Calculated properties

* hydroxylated monoclinic HfO2(001) surface (7.6 bridging OH/nm²), surface O atom (bonded to 2 Hf, and to O of the adsorbate; accepting an H bond from O; 0.2 Å below the adsorbate-free surface's top heavy atom) beside adsorbed atomic O, adsorbate coverage of 0.95 per nm²: HSE06 ΔSCF on r2SCAN+rVV10 geometries (remark: its lab check passed, but had no case like this) O 1s binding energy (referenced to the vacuum level of the adsorbate-free surface, calibrated to one measured line) 537.32 eV, O 1s CLS relative to the substrate component 2.00 eV
* α-cristobalite SiO2(101) with 4.9 single silanols per nm², O atom (in C2H7O3Si; bonded to H and O; accepting an H bond from O, donating an H bond to O) of the adsorbed product of the step O-SiHMe2* + O3 → O-SiMe2(OOOH)* (earlier: SiH2Me2 binds at O-H and loses H as H2), coverage 0.61 per nm²: PBEsol ΔSCF on r2SCAN+rVV10 geometries (remark: its lab check passed, but had no case like this; the product may have lower forms; less sure, as electrons probably drifted into a level that the hole pulls down) O 1s binding energy (referenced to the vacuum level of the adsorbate-free surface, calibrated to one measured line) 539.30 eV, O 1s CLS relative to the substrate component 1.36 eV
* amorphous Al2O3 surface at a coverage of 7.2 OH per nm², surface O atom (bonded to 2 Al, and to Zn of the adsorbate; 2.2 Å below the adsorbate-free surface's top heavy atom) beside the adsorbed product of the step O-H* + ZnEt2 → O-ZnEt* + C2H6, adsorbate coverage of 0.90 per nm²: HSE06 ΔSCF on r2SCAN+rVV10 geometries (remark: its lab check passed, but had no case like this; one small patch, and a learned potential made the glass; the surface is metastable, as it has a lower form; the product may have lower forms) O 1s binding energy (referenced to the vacuum level of the adsorbate-free surface, calibrated to one measured line) 536.08 eV, O 1s CLS relative to the substrate component 0.09 eV
* bare m-ZrO2(-111) surface, surface O atom (bonded to 2 Zr, and to Si of the adsorbate; 0.1 Å above the adsorbate-free surface's top heavy atom) beside reacted SiMe3(OMe) (split into C3H9Si (on O) and CH3O (on Zr)), adsorbate coverage of 0.75 per nm²: r2SCAN ΔSCF on r2SCAN+rVV10 geometries (remark: its lab check passed, but had no case like this; other products may be lower) O 1s binding energy (referenced to the vacuum level of the adsorbate-free surface, calibrated to one measured line) 535.92 eV, O 1s CLS relative to the substrate component 0.77 eV, initial-state part of BE(O 1s) − BE(substrate O 1s) 0.04 eV, final-state contribution to the O 1s core-level shift relative to the substrate peak 0.73 eV
* hydroxylated wurtzite ZnO(10-10), with 3.0 terminal OH, 3.0 bridging OH and 3.0 H2O per nm², surface O atom (bonded to H and Zn, and to B of the adsorbate; donating an H bond to O; level with the adsorbate-free surface's top heavy atom) beside the adsorbed product of the step O-H* + BCl3 → O-BCl2* + HCl, coverage 0.75 per nm²: HSE06 ΔSCF on r2SCAN+rVV10 geometries (remark: its lab check passed, but had no case like this; the product may have lower forms) O 1s binding energy (referenced to the vacuum level of the adsorbate-free surface, calibrated to one measured line) 537.90 eV, O 1s CLS relative to the substrate component 2.95 eV
* bare θ-TaN(0001), ending in Ta, O atom (in C6MoO6; bonded to C, and to 3 Ta of the surface; one of 2 alike) of reacted Mo(CO)6 (split into C5MoO5 (on Ta) and CO (on Ta)), coverage 1.12 per nm²: RPBE ΔSCF on r2SCAN+rVV10 geometries (remark: its lab check passed, but had no case like this; the surface is metastable, as it has a lower form; other products may be lower) O 1s core-level binding energy relative to E_F (calibrated against one experimental peak) 532.52 eV
* hydroxylated MgO(111) substrate with 13.1 × 10¹⁴ bridging OH groups/cm², O atom (in C5H7O2, which has no bond to the surface; bonded to C; accepting 2 H bonds from O; one of 2 alike) of reacted acetylacetone (enol) (split into C5H7O2 (with no bond to the surface) and H (on O)), adsorbate coverage of 1.09 per nm²: HSE06 ΔSCF on r2SCAN+rVV10 geometries (remark: other products may be lower) O 1s binding energy (referenced to the vacuum level of the adsorbate-free surface, calibrated to one measured line) 534.36 eV, O 1s CLS relative to the substrate component 2.27 eV
* hexagonal La2O3 with a bare (0001) surface, surface O atom (bonded to 3 La, and to Si of the adsorbate; 0.5 Å above the adsorbate-free surface's top heavy atom) beside reacted SiH2I2 (split into H2ISi (on La and O) and I (on La)), adsorbate coverage of 0.83 per nm²: r2SCAN ΔSCF on r2SCAN+rVV10 geometries (remark: its lab check passed, but had no case like this; other products may be lower; a little less sure, as it converged slowly) O 1s binding energy (referenced to the vacuum level of the adsorbate-free surface, calibrated to one measured line) 535.60 eV